DFT results

| Compound | System | Functional | Remark | Result |
|---|---|---|---|---|
| CCCCC* → CCC* + C2* on Ru(0001) | - | r2SCAN+rVV10//rev-vdW-DF2 | not checked against measurements | reaction energy with each species adsorbed separately -0.30 eV |
| splitting of chemisorbed MoO(OH)Cl2 into adsorbed MoO2Cl2 and a hydrogen adatom on Si-terminated MoSi2(112) with the tetragonal structure | - | optB88-vdW//rev-vdW-DF2 | this method puts whole depositions too far uphill | reaction energy with each species adsorbed separately -0.35 eV |
| CH3COH(a) → CH2COH(a) + H(a) on the Rh(111) facet | - | optB88-vdW//rev-vdW-DF2 | not checked against measurements | reaction energy with each species adsorbed separately -0.02 eV |
| the reaction Al(CH3)3F* → Al(CH3)2F* + CH3* on Mo(111) | - | RPBE//rev-vdW-DF2 | this method puts whole depositions too far uphill | reaction energy with each species adsorbed separately -1.36 eV |
| α-cristobalite SiO2(101) with single silanols (one OH per surface Si) at 4.9 per nm² | reaction O-MoOCl3* + H → O-MoOCl2* + HCl (ligand's removal by a hydrogen atom; following O-H* + MoOCl4 → O-MoOCl3* + HCl; the grafted Mo is bonded to one O of the surface), A = 1.63 nm² per surface cell | RPBE//r2SCAN+rVV10 | not checked against measurements | reaction energy with both reactants and products at infinite separation -2.18 eV |
| WOF4(a) → WOF3(a) + F(a) on the W(110) facet | - | rev-vdW-DF2 | this method puts whole depositions too far uphill | reaction energy with each species adsorbed separately -0.76 eV |
| Ir(111) with 1.0 Br per nm² on its terrace | etch step *IrBr + *Br → IrBr2(g) (the Ir is an adatom, and takes Br from the terrace), 1.02 nm² cell | rev-vdW-DF2//r2SCAN+rVV10 | not checked against measurements | reaction energy with the products still adsorbed 0.17 eV |
| CH3N(CH3)CH2C(CH3)(O)O + O → CH3N(CH3)CHC(CH3)(O)O + OH reaction with all species adsorbed on Cu(111) | - | rev-vdW-DF2 | not checked against measurements | reaction energy with each species adsorbed separately 0.16 eV |
| reaction Si3H8* → SiH3SiH2SiH2* + H* on Si-terminated ZrSi2(021) (axes c < a < b) | - | rev-vdW-DF2 | not checked against measurements; a pose with a barely broken bond is lower | reaction energy with each species adsorbed separately -1.41 eV |
| elementary step CH2NH* + * → CHNH* + H* on NiSi2(111) with Si termination | - | RPBE//rev-vdW-DF2 | not checked against measurements | reaction energy with each species adsorbed separately 0.52 eV |
| amorphous HfO2 with 6.7 OH per nm² | reaction [I]* + HfCp(NMe2)3 → NMe2* + [I]Hf(C5H5)(NMe2)2 (HfCp(NMe2)3 = (cyclopentadienyl)tris(dimethylamido)hafnium) at a full inhibitor layer of iodoethane (bound by EtI → C2H5* + I*; 1.7 per nm²), less one molecule per cell,, 1.19 nm² cell | HSE06-D3(BJ)//r2SCAN+rVV10 | not checked against measurements; in the adsorbed product the ligand only bridges to the surface; one patch of a glass that a learned potential made | reaction energy with the products still adsorbed, referenced to the separated reactants -0.31 eV |
| CH3C(CH2)OH(a) → CH3C(CH)OH(a) + H(a) on NiSi(111)-Ni/Si | - | rev-vdW-DF2 | not checked against measurements | reaction energy with each species adsorbed separately 0.01 eV |